DFT results

Q: What does r2SCAN+rVV10 give for Pca2₁ ZrO2 with Mg on 6.25% and Ta on 12.5% of the cation sites (stress-free, one quasi-random Zr26Ta4Mg2O64 cell)?
A: The ⟨ε^S⟩, static relative permittivity is 25.8, the clamped static relative permittivity along a (long axis) is 21.8, the κ along b (static, fixed strain) is 27.8 and the static dielectric constant parallel to the polarization axis c at constant strain is 27.7.